Calculated properties

Within PBEsol, the Au8Cr (100) surface (space group I4/mmm) (8.6 Å film) is found to have an electronic DOS in a window of about ±0.2 eV centered on the Fermi energy of 0.393 states/eV per atom, a near-EF spin polarization of 20.39 % and a largest local spin magnetic moment μ_spin of 3.637 μB.